DFT-r2SCAN gives monoclinic Cu3AsS3Se (#8) an E_form of -0.27 eV/atom. DFT-r2SCAN predicts that tetragonal NaCdSi (#129) (constrained to the NaAlSi lattice) has an average nearest-neighbor distance of 2.773 Å and an average nearest-neighbor distance at the 4-coordinate Cd site of 2.709 Å. MEAM (force field) gives FeCo7 (Fm-3m) (+1% biaxial strain in the (001) plane) a volume of 11.3 A^3/atom. DFT-r2SCAN predicts that rhombohedral GaAl2B2Sb5 (#160) (external pressure of 6 GPa) has a calculated bandgap of 0.00 eV. PBEsol+SOC gives rhombohedral Gd6TaO12 (#148) a density of electronic states g(E) within roughly 0.4 eV on either side of the Fermi level of 0.264 states/eV per atom, a highest spin moment of any atom of 6.694 μB and a magnitude of the largest atomic orbital magnetic moment of 0.007 μB. DFT-PBEsol predicts that monoclinic Ru3Al5 (#12) (constrained to the Ni3Al5 lattice) has a density of electronic states g(E) within roughly 0.2 eV on either side of the Fermi level of 0.533 states/eV per atom. DFT-r2SCAN gives YF3 (Pmmn) (remark: doubtful) a hole effective mass (harmonic mean over directions) of 1.815 m_0. LDA (VWN) predicts that CoPt3 (Pm-3m) (-0.5% uniaxial strain along [001]) has a calculated bandgap of 0.00 eV. HSE06@PBE predicts that GeC (P3m1) (at 20 GPa) has a calculated E_g^dir of 4.424 eV. rev-vdW-DF2 predicts that trigonal Nb2Sn3S6Se4 (#156) has a volume of 22.5 A^3/atom. DFT-PBEsol predicts that tetragonal CsLaGe2O6 (#123) (constrained to the CsLaSn2O6 lattice) has a calculated bandgap of 0.00 eV. HSE06+D3(BJ) predicts that monoclinic C18H8N4O2 (#12) (under uniaxial strain of +2% in the [100] direction) has a calculated bandgap of 2.80 eV. rev-vdW-DF2 gives monoclinic W2Mo2SeTe7 (#8) an E_form of -0.21 eV/atom. DFT-r2SCAN predicts that monoclinic PbTi3O7 (#11) (under uniaxial strain of +3% in the [010] direction) has a calculated bandgap of 2.39 eV. PBEsol+SOC gives hexagonal Mn6Ge2P (#189) (moments aligned ferromagnetically) a density of electronic states g(E) within roughly 0.2 eV on either side of the Fermi level of 0.787 states/eV per atom, a highest spin moment of any atom of 2.636 μB and a magnitude of the largest atomic orbital magnetic moment of 0.020 μB. DFT-PBEsol predicts that rhombohedral KAuC2N2 (#166) has a c13 of 17.19 GPa, a c33 of 73.75 GPa, a c44 of 0.97 GPa and an isotropic Poisson ratio (VRH) of 0.395.